DFT results

1. ordered Hf0.25Ti0.25Zr0.5O2 (space group P-1), (001) plane strained biaxially by +3%, remaining dimensions unchanged: HSE06 calculated E_g^dir 3.857 eV